DFT results

With a collision-limit estimate on PBE0-D3(BJ), we obtain for the gas-phase reaction FeCpMe(CO)2 → FeCpMe(CO) + CO (remark: not checked against measurements) an upper bound on log10(k∞/s⁻¹) at 200 °C of 5.2, an upper bound on log10(k∞/s⁻¹) at 300 °C of 7.6 and an upper bound on log10(k∞/s⁻¹) at 400 °C of 9.4.
Calculations on the gas-phase reaction GeCl2(OMe2) → GeCl2 + Me2O with a collision-limit estimate on ωB97M-V//PBE0-D3(BJ) (remark: not checked against measurements) yield an upper bound on log10(k∞/s⁻¹) at 200 °C of 10.4, an upper bound on log10(k∞/s⁻¹) at 300 °C of 11.6 and an upper bound on log10(k∞/s⁻¹) at 400 °C of 12.5.